Calculated properties

compound & space group & case & theory & remark & ΔE$_f$ [eV] \\
\hline
Tl$_2$ZnSiTe$_4$ & I$\bar{4}$2m & neutral Zn vacancy (V$_{\mathrm{Zn}}$), 32 atoms per supercell, pure elements as reference & MACE-MPA-0 (machine-learned potential) & - & 1.63 \\
Hf$_6$TiN$_7$ & R$\bar{3}$ & neutral Hf vacancy (V$_{\mathrm{Hf}}$), 28 atoms per supercell, pure elements as reference & r2SCAN & doubtful & 1.29 \\
Cd$_5$Sn$_3$Se$_8$ & R$\bar{3}$m & neutral Sn vacancy (V$_{\mathrm{Sn}}$), 32 atoms per supercell, pure elements as reference & r2SCAN & - & 0.67 \\
Sr$_2$Zn$_7$Al & P$\bar{4}$m2 & neutral Zn vacancy (V$_{\mathrm{Zn}}$) (site 4 of 5), 30 atoms per supercell, pure elements as reference & PET-OMAD-S (machine-learned potential) & - & 1.01 \\
Cd$_5$Hg$_3$Se$_6$Te$_2$ & P1 & neutral Hg vacancy (V$_{\mathrm{Hg}}$) (next to 4 Se), 32 atoms per supercell, pure elements as reference & HSE06 & doubtful: it includes the strain energy of another functional's geometry & 3.07 \\
Pt$_5$NiAl$_9$ & P3m1 & neutral Al vacancy (V$_{\mathrm{Al}}$) (site 4 of 9), 45 atoms per supercell, pure elements as reference & PBEsol & - & 2.40 \\
Pd15AuSn4 & P4/mmm & neutral Pd-on-Sn antisite (site 2 of 2), 40-atom cell, from the pure elements & mBEEF & doubtful: it includes the strain energy of another functional's geometry & 2.31 \\
InGaAsSb & P2221 & neutral O interstitial, 32-atom cell, from the pure elements & PBEsol & - & -1.34 \\